r2SCAN predicts that TbFe8Al4 (space group I4/mmm) (remark: 4f moments left out) has a net magnetic moment μ of 1.5 Bohr magnetons per atom.

r2SCAN+rVV10 gives Cs3HTe2 (space group P21/c) a net magnetic moment μ of 0.0 Bohr magnetons per atom.

r2SCAN+U predicts that Ba3Fe2O6 (space group I4/mmm) has a net magnetic moment μ of 0.0 Bohr magnetons per atom.

r2SCANh predicts that In12 O28 Re1 V3 (space group Imm2, #44) (remark: the magnetic order is undecided) has a net magnetic moment μ of 0.0 Bohr magnetons per atom.

r2SCAN gives As1 Cu1 Si1 Te1 (space group Pmn2$_1$, #31) a net magnetic moment μ of 0.0 Bohr magnetons per atom.

r2SCAN+rVV10 gives Ag7 Ba8 F8 Te8 Tl1 (space group I$\bar{4}$m2, #119) a net magnetic moment μ of 0.0 Bohr magnetons per atom.

r2SCAN0 gives Sr7MnZr8(BO3)16 (space group R-3) (remark: the magnetic order is undecided) a net magnetic moment μ of 0.1 Bohr magnetons per atom.

r2SCAN predicts that Li2IrIn (space group F-43m) has a net magnetic moment μ of 0.0 Bohr magnetons per atom.

r2SCAN gives NiBe8Si7As12P4 (space group P1) (remark: the magnetic order is undecided) a net magnetic moment μ of 0.0 Bohr magnetons per atom.

HSEsol gives Ag8 Al7 Ga1 Mg16 Te32 (space group I$\bar{4}$2m, #121) a net magnetic moment μ of 0.0 Bohr magnetons per atom.

PBEsol predicts that B2 Fe1 (space group Pnma, #62) has a net magnetic moment μ of 0.0 Bohr magnetons per atom.

r2SCAN predicts that Fe3 Ir8 (space group C2/m, #12) has a net magnetic moment μ of 0.3 Bohr magnetons per atom.